First-principles data

Calculations on CsRbNa2Cd2O4 (space group C2, No. 5) (+2.4% biaxial strain in the (001) plane) with HSE06 yield a computed smallest direct gap of 2.593 eV.

With GGA-PBEsol, we obtain for SrAuS2 (space group C2/m, No. 12) a computed smallest direct gap of 1.010 eV.

With DD-RSH-CAM, we obtain for Li8SnSiO8 (space group Amm2, No. 38) a computed smallest direct gap of 7.502 eV.

With HSE06+D3(BJ), we obtain for C24H12B2N4S4 (space group P-1, No. 2) (at 2 GPa) a computed smallest direct gap of 1.208 eV.

With GW (G0W0 from r2SCAN), we obtain for NaNCO (space group Cmcm) (on the lattice of AgNCO) a computed smallest direct gap of 8.534 eV.

With HSE06, we obtain for PbZnSTe (space group I-4m2, No. 119) a computed smallest direct gap of 1.301 eV and a hole mass (harmonic mean over directions) of 0.287 m_e.

With HISS, we obtain for Na2SiMoN4 (space group I-4, No. 82) (+1.5% biaxial strain in the (001) plane) a computed smallest direct gap of 4.232 eV.

Calculations on Cs2TlCl5 (space group I4mm, No. 107) with r2SCAN+D3(BJ) yield a computed smallest direct gap of 2.944 eV.

With r2SCAN0, we obtain for MgTiIrGa (space group F-43m, No. 216) a computed smallest direct gap of 2.573 eV.

With revM11, we obtain for CaZrPb2O6 (space group F-43m, No. 216) a computed smallest direct gap of 9.773 eV and a median energy of the optical transitions of 13.92 eV.

Calculations on In5Ga3Te4Se4 (space group P3m1) (-0.5% biaxial strain in the (0001) plane) with HSE06+D3 yield a computed smallest direct gap of 0.826 eV, an energy relative to the unstrained cell of 0.420 meV/atom and a mean in-plane stress, positive in tension of -0.510 GPa.

With HSE06, we obtain for Ga7P2Bi4Sb (space group R3m, No. 160) (remark: doubtful) a computed smallest direct gap of 0.252 eV.

Calculations on ScIn3Se4Te2 (space group Cm, No. 8) (on the lattice of ScSb3Se4Te2) with B3LYP yield a computed smallest direct gap of 0.950 eV.

With GW (G0W0 from r2SCAN), we obtain for Cd4ZnS5 (space group R3m, No. 160) a computed smallest direct gap of 2.244 eV.

With DD-r2SCANH, we obtain for Ge2N2O (space group Cmc2_1, No. 36) (+1.12% shear strain between [100] and [010]) a computed smallest direct gap of 5.602 eV.

With GW (G0W0 from r2SCAN), we obtain for HgF (space group I4/mmm) a computed smallest direct gap of 4.265 eV.

Calculations on SrZrO3 (space group Cmcm, No. 63) (at 7.5 GPa) with GLLB-SC yield a computed smallest direct gap of 6.810 eV.

With revM06, we obtain for Hg2STe (space group R3m, No. 160) a computed smallest direct gap of 0.695 eV.

With HSE12s, we obtain for Hf2SnS4Se2 (space group P3m1, No. 156) a computed smallest direct gap of 2.129 eV.

With HSE06, we obtain for CsRbSnF6 (space group P312, No. 149) a computed smallest direct gap of 7.704 eV.

With GGA-PBEsol, we obtain for GaAl3B2N6 (space group P3m1, No. 156) (at 2.5 GPa) a computed smallest direct gap of 3.679 eV.

Calculations on LaAg5Se4 (space group C2/m, No. 12) (-0.8% biaxial strain in the (100) plane) with HSE06 yield a computed smallest direct gap of 0.520 eV.

Calculations on Ruddlesden-Popper Ba2SnO4 (space group I4/mmm) (+2% uniaxial strain along [110], other dimensions held) with HSE06 yield a computed smallest direct gap of 4.618 eV, a median energy of the optical transitions of 10.34 eV, an energy relative to the unstrained cell of 3.392 meV/atom and a uniaxial stress, positive in tension of 3.502 GPa.

With HSE12, we obtain for K3BBi2 (space group C2/c) a computed smallest direct gap of 1.821 eV.